At the transition-state theory on r²SCAN+rVV10 level, the reaction C3H7O* + H2 → iPrOH + H* at a full inhibitor layer of isopropanol (bound by iPrOH → C3H7O* + ½ H2; 5.0 per nm²) on bare TiN(100) (1.78 nm² cell, gas at 10 Pa) (remark: this method missed its lab check on layers' densities and losses; the reference surface relaxed to a lower form) shows a log10 of the net rate per site in s⁻¹ at 150 °C, ignoring competing reactions of -13.1, a log10 of the net rate per site in s⁻¹ at 250 °C, ignoring competing reactions of -9.1, a log10 of the net rate per site in s⁻¹ at 350 °C, ignoring competing reactions of -6.4 and a log10 of the net rate per site in s⁻¹ at 450 °C, ignoring competing reactions of -4.5.
At the transition-state theory on r²SCAN+rVV10 level, the reaction [C6H5O3P]H* + Hf(NMe2)4 → [C6H5O3P]Hf(NMe2)3* + HNMe2 (Hf(NMe2)4 = tetrakis(dimethylamido)hafnium) at a full inhibitor layer of phenylphosphonic acid (bound by PhPO3H2 + OH* → PC6H5O3* + H* + H2O; 3.3 per nm²) on a-HfO2 slab with 6.7 surface OH per nm² (A = 1.19 nm², P = 10 Pa) (remark: not checked against measurements; from a constrained structure, not a true saddle; one patch of a glass that a learned potential made; the separated products may be too high; the top may be a constrained point on the way into the layer; with estimated vibrations) shows a log10 of the net rate per site in s⁻¹ at 150 °C, ignoring competing reactions of -8.3, a log10 of the net rate per site in s⁻¹ at 250 °C, ignoring competing reactions of -7.7 and a log10 of the net rate per site in s⁻¹ at 350 °C, ignoring competing reactions of -7.4.
According to transition-state theory on rev-vdW-DF2//r²SCAN+rVV10, the reaction RuO4 → RuO4* (between the inhibitors) at a full inhibitor layer of octylphosphonic acid (bound by OctPO3H2 → PC8H18O3* + ½ H2; 5.4 per nm²), less one molecule per cell, on clean Cu(111) (A = 1.48 nm², P = 10 Pa) (remark: not checked against measurements; from a constrained structure, not a true saddle; the inhibitors move aside, over an unknown barrier; the reference layer relaxed to a lower form; the top may be a constrained point on the way into the layer; with estimated vibrations) has a log10 of the net rate per site in s⁻¹ at 150 °C, ignoring competing reactions of -1.5, a log10 of the net rate per site in s⁻¹ at 250 °C, ignoring competing reactions of -1.1 and a log10 of the net rate per site in s⁻¹ at 350 °C, ignoring competing reactions of -0.9.
At the transition-state theory on rev-vdW-DF2//r²SCAN+rVV10 level, the reaction Ru(acac)3 → Ru(acac)2* + acac* (Ru(acac)3 = tris(acetylacetonato)ruthenium) on bare Ru(0001) (1.57 nm² cell, gas at 10 Pa) (remark: this method missed its lab check on sticking probabilities; a higher saddle may lie on the way; crowded by its periodic images; the adsorbed molecule has a nearly broken bond; the product can fall back, so it assumes a further step that takes 1 s) shows a log10 of the net rate per site in s⁻¹ at 150 °C, ignoring competing reactions of -1.1, a log10 of the net rate per site in s⁻¹ at 250 °C, ignoring competing reactions of -0.7, a log10 of the net rate per site in s⁻¹ at 350 °C, ignoring competing reactions of -0.5 and a log10 of the net rate per site in s⁻¹ at 450 °C, ignoring competing reactions of -0.4.